First-principles data

rMGGAC gives MoCrW [P-4m2] a density of states within about 0.4 eV of the Fermi level of 1.126 states/eV per atom.
GGA-PBEsol predicts that GdCoPbSi$_2$ [Ama2] has a density of states within about 0.4 eV of the Fermi level of 0.545 states/eV per atom, a spin polarisation near the Fermi level of -31.20 %, a largest spin moment on one atom of 6.936 μB and an energy relative to the I4mm order of -30.58 meV/atom.
LDA predicts that C$_{12}$H$_8$N$_2$Te$_4$ [P$\bar{1}$] (1 GPa) has a density of states within about 0.4 eV of the Fermi level of 0.094 states/eV per atom.
r²SCAN predicts that W$_2$O$_5$ [C2/c] has a density of states within about 0.4 eV of the Fermi level of 0.360 states/eV per atom.
r²SCAN predicts that Ni6Cu5Al [Immm] (-2% uniaxial strain along [010]) has a density of states within about 0.4 eV of the Fermi level of 1.013 states/eV per atom, an energy relative to the unstrained cell of 0.896 meV/atom and a uniaxial stress, positive in tension of -1.121 GPa.
r²SCAN predicts that Pt$_{16}$ZrBi [C2/m] has a density of states within about 0.4 eV of the Fermi level of 0.875 states/eV per atom, a shear modulus (Hill average) of 64.13 GPa, a Young's modulus (Hill average) of 176.5 GPa, a Poisson's ratio (Hill average) of 0.376, a longitudinal speed of sound in a polycrystal of 4.048 km/s and a transverse speed of sound in a polycrystal of 1.802 km/s.
optB88-vdW predicts that SrCaIr$_2$O$_6$ [C2/m] has a density of states within about 0.4 eV of the Fermi level of 0.525 states/eV per atom, a spin polarisation near the Fermi level of -0.92 % and a largest spin moment on one atom of 0.125 μB.
GGA-PBEsol gives CaRhIn [Pnma] a density of states within about 0.4 eV of the Fermi level of 0.506 states/eV per atom, a shear modulus (Hill average) of 25.98 GPa, a Young's modulus (Hill average) of 70.25 GPa, a Poisson's ratio (Hill average) of 0.352, a longitudinal speed of sound in a polycrystal of 4.119 km/s and a transverse speed of sound in a polycrystal of 1.967 km/s.
r2SCAN+SOC gives Y$_2$FeC [Immm] (antiferromagnetic order between adjacent (001) planes) a density of states within about 0.4 eV of the Fermi level of 0.642 states/eV per atom, a largest spin moment on one atom of 1.333 μB and a largest orbital moment on one atom, in size of 0.024 μB.
LDA predicts that Ca2NiO3F [P4/nmm] (on the lattice of Sr2NiO3F) has a density of states within about 0.4 eV of the Fermi level of 0.426 states/eV per atom, a spin polarisation near the Fermi level of -5.26 % and a largest spin moment on one atom of 0.646 μB.
r²SCAN gives TiRh4ZnCdAl [P4mm] (+1% uniaxial strain along [001]) a density of states within about 0.4 eV of the Fermi level of 0.269 states/eV per atom, an energy relative to the unstrained cell of 0.656 meV/atom and a uniaxial stress, positive in tension of 1.668 GPa.
rev-vdW-DF2 gives Hf$_3$Sn$_2$Se$_7$Te$_3$ [P3m1] a density of states within about 0.4 eV of the Fermi level of 0.241 states/eV per atom.
TASK gives Nb$_2$Ta$_2$S$_5$Se$_3$ [P3m1] (3 GPa) a density of states within about 0.4 eV of the Fermi level of 0.457 states/eV per atom.
TM predicts that Ni$_5$Cu$_3$In$_4$ [P3m1] has a density of states within about 0.4 eV of the Fermi level of 0.568 states/eV per atom.
r2SCAN+rVV10 predicts that Hf$_3$Zr$_3$Ru$_4$Ir$_2$ [P4/mmm] has a density of states within about 0.4 eV of the Fermi level of 0.529 states/eV per atom.
r²SCAN gives Sc6Zr3SO2 [C2/m] (+2.25% shear strain between [001] and [010]) a density of states within about 0.4 eV of the Fermi level of 0.862 states/eV per atom, an energy relative to the unstrained cell of 1.403 meV/atom and a shear stress of 1.050 GPa.